Calculated properties

crystal & case & method & remark & Cu 2p3/2 chemical shift referenced to the substrate's own Cu 2p3/2 line [eV] & initial-state component of the Cu 2p3/2 binding energy shift with respect to the substrate line [eV] & final-state (screening) contribution to the Cu 2p3/2 binding energy shift from the substrate line [eV] \\
\hline
bare Cu2O(111) surface & surface Cu atom (bonded to H and O, and to Si of the adsorbate; 0.6 Å below the adsorbate-free surface's top heavy atom) beside reacted SiH4 (split into SiH3 (on Cu and O) and H (on Cu)), adsorbed at an areal density of 0.81/nm² & r²SCAN ΔSCF on r²SCAN+rVV10 geometries & its lab check passed, but had no case like this; another termination may be more stable; the surface is metastable, as it has a lower form; includes a rearrangement of the slab; other products may be lower; less sure for a transition metal in a compound & 0.71 & 0.13 & 0.58 \\